According to WC, monoclinic NbLuO₄ [P2₁] has an electron band mass of 1.76 m₀.
According to GGA-PBE, hexagonal SnCs₄PCl₃ [P6̄m2] has an E_form of -1.23 eV/atom.
According to MACE-MPA-0 (machine-learned potential), C1b SnPtMn has a lowest zone-center optical phonon frequency (negative if imaginary) of 144.6 cm-1.
According to PET-MAD-S 1.6 (machine-learned potential), cubic SiC₇ [P4̄3m] has a V/N of 6.9 A^3/atom.
According to AM05, tetragonal Al₄ZnPd [I422] (ε_biax = +2.4% in the (100) plane, all other strains zero) has a calculated VBM–CBM gap of 0.00 eV.
According to r²SCAN, trigonal Zn₂Hg₃CdO₆ [P3m1] (pressure: 12 GPa) has a relative volume variation of -10.07 %.
According to GGA-PBEsol, a sheet of Sb2O2ClBr (+4.8% uniaxial strain in its plane, at right angles to a shortest lattice vector, other dimensions held) has a nearest-neighbor distance averaged over all atoms of 2.375 Å, a separation of the outermost nuclei along the surface normal of 5.529 Å, a distance from oxygen to the closest atom in its first coordination shell of 2.113 Å and a maximum distance from O to its first-shell neighbors of 2.525 Å.
At the GGA-PBE level, trigonal Mn₅Nb₅Si₆ [P31m] shows a lattice parameter a of 7.237 Å, a lattice constant c of 5.063 Å, a density of 6.563 g cm⁻³, a nearest-neighbor distance averaged over all atoms of 2.476 Å, a distance from niobium to the closest atom in its first coordination shell of 2.467 Å and a maximum distance from Nb to its first-shell neighbors of 3.233 Å.